DFT results

[CCSD(T)//ωB97X-D3(BJ)] dissociative ionization of gaseous Ir(SiH3)(CO)3 to Ir(CO)3⁺ + SiH3 + 2e⁻ by electron impact (remark: not checked against measurements): thermochemical threshold at 0 K = 10.79 eV